| Crystal | Space group | System | Theory | Result |
|---|---|---|---|---|
| orthorhombic SnGe₅ | Imm2 | - | DFT (PBEsol) | longest Ge–X distance (X = first-shell neighbor) 2.641 Å |
| monoclinic GeSi₂O₆ | C2 | +1.6% biaxial strain in the (100) plane | DFT (PBEsol) | longest Ge–X distance (X = first-shell neighbor) 1.744 Å; out-of-plane strain ε⊥ for the (100) orientation -0.779 % |